Within HSE, Y3As2Bi (space group P-3m1) (biaxially strained by -1.6% in the (0001) plane) is found to have a volume of 26.1 Å³/atom.

Within r2SCAN+D3(BJ), Mo4TeSSe6 (space group Cm) is found to have a volume of 20.7 Å³/atom.

CIN (space group R3m) was studied in DFT-LDA, where its volume equals 22.5 Å³/atom.

Within PET-OMat-S (machine-learned potential), SrMoF6 (space group P312) (biaxially strained by +0.8% in the (11-20) plane) is found to have a volume of 17.9 Å³/atom.

Within PET-OMat-S (machine-learned potential), PbCd3TeSSe2 (space group Cm) is found to have a volume of 32.0 Å³/atom.

MgThN2 (space group Pmmn) was studied in r²SCAN, where its volume equals 15.9 Å³/atom.

Within PET-OMat-S+D3(BJ) (machine-learned potential), BaIn2TeSe3 (space group C2) (biaxially strained by -1% in the (100) plane) is found to have a volume of 31.9 Å³/atom.

Within MACE-MPA-0 (machine-learned potential), LiLa2CuO2S2 (space group P-4m2) is found to have a volume of 17.2 Å³/atom.